Calculated properties

Formula; System; Method; Remark; Atom-to-atom standard deviation σ of the Ti 2p chemical shift (initial state) [eV]
amorphous ZrO2 between TiN(001) electrodes with 5.2 more O per nm²; mean line of the regular Ti atoms inside the electrode in a stack; PBEsol on r2SCAN geometries; one small model of the interface; 0.03
amorphous HfO2 between TiN(001) electrodes; mean line of the regular Ti atoms inside the electrode in a stack; PBEsol on r2SCAN geometries; "one small model of the interface; the stack has a lower, rebuilt form"; 0.03